monoclinic Zn₃CdSe₂Te₂ in Pm, no. 6 by r2SCAN+SOC (remark: doubtful: it includes the strain energy of another functional's geometry) → ΔH_f -0.66 eV/atom
hexagonal WHfSe₂Te₂ in P6̄m2, no. 187 by BEEF-vdW → ΔH_f -0.43 eV/atom
tetragonal Ru-Pt-Cu-Al compound RuPt₂CuAl₂ in P4̄m2, no. 115 by LDA (remark: doubtful: it includes the strain energy of another functional's geometry) → ΔH_f -0.16 eV/atom
trigonal HfWPtS₆ (hafnium tungsten platinum sulfide) in P3m1, no. 156 by PBEsol (remark: doubtful: it includes the strain energy of another functional's geometry) → ΔH_f -0.89 eV/atom
hexagonal LaIr₃Ge₂ (lanthanum iridium germanide) in P6/mmm, no. 191 by MS-PBEl → ΔH_f -0.70 eV/atom
rhombohedral Sn₂InN (tin indium nitride) in R3̄m, no. 166 by r2SCAN → ΔH_f 0.34 eV/atom
orthorhombic Li₂GeO₃ in P2₁2₁2₁, no. 19 by SevenNet-0 (machine-learned potential) → ΔH_f -1.92 eV/atom
orthorhombic Ag-In compound AgIn in Pmma, no. 51 by PBEsol → ΔH_f -0.01 eV/atom
rhombohedral NaCa₂InBr₆ (sodium calcium indium bromide) in R3, no. 146 by r2SCAN → ΔH_f -1.98 eV/atom
orthorhombic Cs-Au compound CsAu in Cmcm, no. 63 by PET-OMAD-S (machine-learned potential) → ΔH_f -0.20 eV/atom
tetragonal Zr-In-Ga compound Zr₄InGa in I422, no. 97 by TM (remark: doubtful: it includes the strain energy of another functional's geometry) → ΔH_f -0.37 eV/atom
orthorhombic V₆Al₂C (vanadium aluminum carbide) in Immm, no. 71 by HSE06 → ΔH_f -0.38 eV/atom
triclinic YLu₂ScO₆ (yttrium lutetium scandium oxide) in P1, no. 1 by optB88-vdW (remark: doubtful: it includes the strain energy of another functional's geometry) → ΔH_f -3.90 eV/atom
orthorhombic Ti-Ru-Ag compound Ti₄Ru₃Ag in Pmmm, no. 47 by PBEsol → ΔH_f -0.49 eV/atom
hexagonal Ba-Pt-Ag compound BaPt₃Ag₂ in P6/mmm, no. 191 by PBEsol → ΔH_f -0.38 eV/atom
monoclinic Mg-Sn compound MgSn₂ in C2/m, no. 12 by PET-OMat-S (machine-learned potential) (remark: doubtful: it relaxed to a cell whose proportions differ from the given one's by over 8%) → ΔH_f -0.03 eV/atom
monoclinic PbCa₃Te₂Br₄ in Pm, no. 6 by LDA (remark: doubtful: it includes the strain energy of another functional's geometry) → ΔH_f -1.76 eV/atom
monoclinic Ti-Mo-W-Al compound Ti₄MoWAl₆ in C2/m, no. 12 by WC (remark: doubtful: it includes the strain energy of another functional's geometry) → ΔH_f -0.33 eV/atom
tetragonal Y₂NiZnC (yttrium nickel zinc carbide) in P4/mmm, no. 123 by MACE-MPA-0 (machine-learned potential) → ΔH_f -0.38 eV/atom
trigonal Sr₂CN₂F₂ in P3̄m1, no. 164 by WC → ΔH_f -2.20 eV/atom
hexagonal Hf₆SeS₅ in P6̄2m, no. 189 by RPA@r2SCAN → ΔH_f -1.49 eV/atom
tetragonal Cu₂CdI₄ (copper cadmium iodide) in P4̄2m, no. 111 by r2SCAN → ΔH_f -0.55 eV/atom
rhombohedral Nb₂WB₆ (niobium tungsten boride) in R3̄m, no. 166 by OFR2 → ΔH_f -0.50 eV/atom
rhombohedral Cu₂TeBr₆ in R3̄, no. 148 by optPBE-vdW → ΔH_f -0.59 eV/atom
Sr2Pd2Ag in Immm by optB88-vdW (remark: doubtful: it includes the strain energy of another functional's geometry) → ΔH_f -0.62 eV/atom
Sc8CoIr in P-1 by r2SCAN → ΔH_f -0.30 eV/atom
AcAlTe2 in P21/m by LDA → ΔH_f -1.03 eV/atom
tetragonal Au₄O₃ (gold oxide) in I4₁/amd, no. 141 by r2SCAN+D3(BJ)-ATM → ΔH_f 0.07 eV/atom
orthorhombic Ga₂AlP₃ (gallium aluminum phosphide) in Pmm2, no. 25 by r2SCAN+rVV10 (remark: doubtful: it includes the strain energy of another functional's geometry) → ΔH_f -0.58 eV/atom
orthorhombic MgAg₂GeS₂Te₂ in Fmm2, no. 42 by PBEsol → ΔH_f -0.34 eV/atom
rhombohedral Ir-Ni compound IrNi in R3̄m, no. 166 by RPA@r2SCAN → ΔH_f 0.03 eV/atom
tetragonal Sr-Y-La-Ir compound Sr₂YLaIr in P4/mmm, no. 123 by HSE06 → ΔH_f -0.03 eV/atom